Computed values

gas-phase dissociation Si(OMe)4 → Si(OMe)3 + OCH3 by B2GP-PLYP-D3(BJ)//ωB97X-D3(BJ) (remark: not checked against measurements) → bond dissociation energy (BDE) at 0 K 5.31 eV
gas-phase ion-pair formation e⁻ + nBuSH → nBu⁺ (rearranged) + SH⁻ + e⁻, parent molecule: 1-butanethiol by ωB97M-V//ωB97X-D3(BJ) (remark: not checked against measurements) → thermodynamic threshold energy at 0 K 7.84 eV
gaseous Co(guan)2, guan: N,N'-diisopropyl-2-dimethylamidoguanidinato by ωB97M(2)//PBE0-D3(BJ) (remark: a ground state's spin is unsure) → energy of the doublet relative to the quartet -4.0 kJ/mol
Σ21 (4-21)[11-2] symmetric tilt grain boundary in rock-salt TiN by PBEsol + Landauer transport (remark: the same calculation in r2SCAN missed its lab check on pure metals' clean boundaries) → RA product 1.63 fΩ m², mean electron reflectivity 67.0 %, Landauer–Büttiker conductance per unit area 0.4121 ×10¹⁵ S/m²
Ti substituting for Cu at the (211) twin boundary in θ-CuAl2, GB solute coverage = 1.36 atoms nm⁻² by LAK + Landauer transport (remark: the same calculation in r2SCAN missed its lab check on pure metals' clean boundaries; may include another fault beside the boundary; a lower, rearranged form isn't counted; may not be converged) → solute-induced increase in specific grain boundary resistance 0.13 fΩ m², RA product 1.08 fΩ m², mean electron reflectivity 50.1 %, Landauer–Büttiker conductance per unit area 0.4649 ×10¹⁵ S/m²
elementary step HCO* → CO* + H* at the Co/Si-terminated (110) surface of CoSi2 by RPBE//rev-vdW-DF2 (remark: not checked against measurements) → energy of reaction with all species adsorbed separately -0.67 eV
gaseous Ti(OMe)2, name: dimethoxotitanium by ωB97M-V//ωB97X-D3(BJ) → energy change on structural relaxation of the cation after vertical ionization -0.20 eV, E(anion, optimized) − E(anion, neutral geometry) -0.04 eV
amorphous InGaZnO4, O atom (neighbours Ga at 1.91 Å (which has 4 O), Ga at 1.98 Å (4 O), Zn at 2.15 Å (4 O), In at 2.20 Å (5 O); 3.62 Å from the defect) at an O vacancy holding one H (charge +1; as H on metal; the missing O was bonded to 1 In, 1 Ga and 2 Zn; nearest metals Ga at 1.9 Å, Zn at 2.3 Å, Zn at 2.4 Å, In at 2.5 Å and Zn at 3.2 Å) by HSE06 ΔSCF on r2SCAN geometries (remark: not checked against measurements; a learned potential made the glass; without the cell's charged background, about 0.2 eV higher per unit of positive charge) → ΔE_B(O 1s) with respect to the pristine-film O average 1.02 eV